Calculated properties

HSE06+D3 run on Zr2PtS6 (No. 162), ε_biax = +1% in the (0001) plane finished: calculated bandgap energy = 2.1 eV
r²SCAN+D3(BJ) run on sodium bisulfide (No. 39), fixed AgHS cell finished: CBM effective mass = 0.38 m₀